{"formula": "KO3Br", "sg": "R3m", "case": "(11-20) surface, 14.8 Å film", "xc": "DFT (r2SCAN)", "VBM depth below vacuum [eV]": 6.69}